Calculated properties

Within r²SCAN+rVV10, the polar Pca2₁ phase of Hf$_{0.5}$Zr$_{0.5}$O$_2$ with 3.12 cat.% Y and 3.12 cat.% P (unstressed, one Hf$_{15}$Zr$_{15}$YPO$_{64}$ special quasi-random structure, single-domain, long axis labelled 1, positive 3 along the polarization relative to the fluorite parent phase) (remark: not checked against measurements) is found to have an elastic stiffness constant C$_{44}$ of 86 GPa, an elastic stiffness constant C$_{55}$ of 81 GPa and an elastic stiffness constant C$_{66}$ of 118 GPa. Within r²SCAN on HSE06 geometries, Nb on Zr's site next to Y on Zr's site in monoclinic ZrO2 (space group P21/c) (charge +1, spin 1/2, about C1 symmetry, nucleus: Nb with 7 O at 1.89 to 2.28 Å, part of the defect, 3.69 Å from the atom with the most spin) (remark: not checked against measurements; the sign means little, as η is near 1) is found to have a nuclear quadrupole coupling constant for niobium-93 of -69.0 MHz. a niobium adatom on titanium (0001) was studied in DFT-PBEsol (remark: the same calculation in r2SCAN+rVV10 missed its lab check on metal adatoms; the program warned about an electronic state; functionals disagree on its spin), where its atomic adsorption energy with respect to the isolated atom (negative means binding) equals -6.111 eV. Within DFT-HSE06, the point defect $\mathrm{Mo_{Si}}$ in 4H-CSi (space group P6$_3$mc, No. 186) (4H polytype, charge 0, spin 1, on the quasi-cubic site of Si, about C3v symmetry, nucleus: C with 3 Si at 1.87 Å and 1 Mo at 2.07 Å, 2.07 Å from the atom with the most spin) is found to have a carbon-13 contact hyperfine coupling of -14.3 MHz, an anisotropic ¹³C HFC A$_{aniso}$ (A∥ = A$_{iso}$ + 2A_aniso) of -0.30 MHz, a net spin within the atom's Voronoi cell of 0.037 electrons, a s-orbital spin population in the atom's PAW sphere of -0.004 electrons and a local p-channel spin population (PAW-sphere projection) of -0.011 electrons.